Calculated properties

| compound | symmetry | case | theory | remark | result |
|---|---|---|---|---|---|
| IrNi7 | Fm-3m | Ru substituting for Ir, 1 in 4 | HISS | doubtful | net spin magnetisation per cell 32.17 μ_B |
| Fe3SnGe | R-3m | (10-11) surface, 12.7 Å film | DFT-r2SCAN | - | magnetization M 1.50 μB/atom |